adsorbed cyclo-C(CH<sub>2</sub>CH<sub>3</sub>)CH<sub>2</sub>CH<sub>2</sub>CHCHCH on the (110) surface of molybdenum
functional: rev-vdW-DF2
remark: this method missed its lab check on binding energies
harmonic free energy of adsorption at 10 Pa and 200 °C: -1.35 eV
harmonic free energy of adsorption at 10 Pa and 300 °C: -1.04 eV
harmonic free energy of adsorption at 10 Pa and 400 °C: -0.74 eV

a-Si<sub>4</sub>O<sub>5</sub>N<sub>2</sub>, reaction Si-O + HF → Si-F + H-O of one molecule with one Si-O bond, one representative site, d(Si–O) = 1.61 Å, ∠Si–O–Si = 167°, attacked Si bound to 2 O + 2 N, leaving O to 2 Si
functional: rev-vdW-DF2 on r2SCAN+rVV10 geometries
remark: barely checked against measurements; a learned potential made the glass; other bonds change too; probably about 0.2 eV too low, to judge by coupled cluster on molecules; a higher saddle may lie on the way
E<sub>TS</sub> (vs. free gas + empty glass): 1.04 eV
E<sub>act</sub> with respect to the molecule's most favorable state next to the bond: 1.35 eV

Cu (Fm-3m), N diffusing interstitially, at 1 bar N<sub>2</sub>, assuming a dilute solution and no compound formation
functional: r2SCAN + harmonic transition-state theory
remark: this method missed its lab check on diffusivities
log10 permeability in atoms/(m·s) at 100 °C: -22.5
log10 permeability in atoms/(m·s) at 400 °C: -4.0
log10 permeability in atoms/(m·s) at 800 °C: 4.6

methylated amorphous SiO2 (a model of SiOCH), with 2.8 Si-CH3 and 1.4 OH per nm², carrying the product of C-H* + RuO4 → C-(RuO4·H)*, H2 adsorbed, supercell area of 1.45 nm²
functional: r2SCAN+rVV10
remark: not checked against measurements; one patch of a glass that a learned potential made; the slab may have a lower form
adsorption energy for molecular (undissociated) adsorption, negative if favorable: -0.08 eV